At the r2SCAN meta-GGA level, YIn5Bi2O14 [C2/m] (remark: doubtful: the cell and its end members may not have kept one structure) shows a mixing energy relative to Y3BiO7 and In3BiO7 in the Cmcm structure of -17.14 meV per atom.